## YAu4Zn3 (R-3m)
r²SCAN results
⟨V_Bader⟩(Y): 15.2 Å³
⟨V_Bader⟩(Au): 22.9 Å³
⟨V_Bader⟩(Zn): 12.4 Å³

## Ca2MgZn9 (R-3m)
r²SCAN results
⟨V_Bader⟩(Ca): 13.9 Å³
⟨V_Bader⟩(Mg): 8.4 Å³
⟨V_Bader⟩(Zn): 19.6 Å³

## Sc6CO3N2 (C2/m)
r²SCAN results
⟨V_Bader⟩(Sc): 9.1 Å³
⟨V_Bader⟩(C): 15.5 Å³
⟨V_Bader⟩(O): 13.0 Å³
⟨V_Bader⟩(N): 13.9 Å³

## Nb4AuSnC2 (P-6m2)
r²SCAN results
⟨V_Bader⟩(Nb): 13.4 Å³
⟨V_Bader⟩(Au): 23.2 Å³
⟨V_Bader⟩(Sn): 23.9 Å³
⟨V_Bader⟩(C): 11.4 Å³

## Y2TaRu3 (Cmmm)
r²SCAN results
⟨V_Bader⟩(Y): 13.9 Å³
⟨V_Bader⟩(Ta): 14.4 Å³
⟨V_Bader⟩(Ru): 22.3 Å³

## CsErTa6Br18 (P-31c)
r2SCAN+rVV10 results
⟨V_Bader⟩(Cs): 41.6 Å³
⟨V_Bader⟩(Er): 15.5 Å³
⟨V_Bader⟩(Ta): 14.7 Å³
⟨V_Bader⟩(Br): 32.2 Å³

## C11H16O2S5 (P21)
r2SCAN+rVV10 results
⟨V_Bader⟩(C): 8.7 Å³
⟨V_Bader⟩(H): 6.2 Å³
⟨V_Bader⟩(O): 12.2 Å³
⟨V_Bader⟩(S): 27.1 Å³

## ScZr4Pt5Sn5 (R3m)
r²SCAN results
⟨V_Bader⟩(Sc): 11.4 Å³
⟨V_Bader⟩(Zr): 14.8 Å³
⟨V_Bader⟩(Pt): 27.3 Å³
⟨V_Bader⟩(Sn): 23.5 Å³